Sr2CoPdN (P4/mmm) by SevenNet-0 (machine-learned potential) → V/N 21.0 Å³ per atom
MgZnO2 (P4/mmm), uniaxially strained by +1% along [110] by SCAN+rVV10 → energy relative to the unstrained structure 0.635 meV atom⁻¹, σ_uniaxial (tensile > 0) 2.209 GPa
Mg4Al3GaAs4O4 (P1) by hybrid DFT (HSE06) → electron effective mass 0.22 m_e
CsKGeCl6 (F-43m) by vdW-DF → V/N 29.3 Å³ per atom